Q: What does r²SCAN give for Sc6SnSi2Se3 [C2/m]?
A: The density of states at the Fermi level with spin-orbit coupling is 0.23 per eV per atom.

Task: estimate the r²SCAN result for RhPd2O6 [P42/mnm].
Answer: resistivity × MFP, worst axis 22.3 ×10⁻¹⁶ Ω m² and degree of spin polarization of the current 37 %

Experiment gives Ir3Si5 (P21/c) a band gap of 1.2 eV (monoclinic, 300 K).
Task: estimate the HSE result for Ir3Si5 [P21/c].
Answer: calculated smallest direct band-gap energy E_g,dir 1.52 eV and calculated band-gap energy (incl. SOC) 1.44 eV

Task: estimate the r²SCAN result for V2MgSr3O9 [P-3m1].
Answer: calculated smallest direct band-gap energy E_g,dir 1.67 eV